Task: estimate the r2SCAN result for W at the Σ9 symmetric tilt GB in bcc Mo with boundary plane (114) and tilt axis [1-10] (1.19 solute atoms per nm²) (remark: this method missed its lab check; the solute's site lies off the boundary plane).
Answer: segregation energy from its most stable site in bulk Mo (negative if bound) (most stable site) 0.01 eV